DFT results

r2SCAN+rVV10 predicts that a surface N atom (bonded to Ta, and to C of the adsorbate; 1.6 Å above the adsorbate-free surface's top heavy atom) beside reacted CO (turned into CNO (with N from the slab, on Ta)) on bare cubic TaN(100), distorted (coverage 0.65 per nm²) (remark: the thin slab distorts; the surface is metastable, as it has a lower form; includes a rearrangement of the slab; other products may be lower) has an interatomic distance between bonded N and Ta atoms of 2.21 Å and a substrate–adsorbate bond distance d(N–C) of 1.19 Å. HSE06 at r2SCAN's lattice predicts that the complex formed by Ta incorporated on the Hf sublattice and N incorporated on the O sublattice in HfZrO$_{4}$ in No. 7 (polar orthorhombic phase, Hf and Zr in alternate (001) planes, charge 0, at a 4-fold site of O, C1 symmetry) has a d(N–Ta) at the defect of 1.966 Å.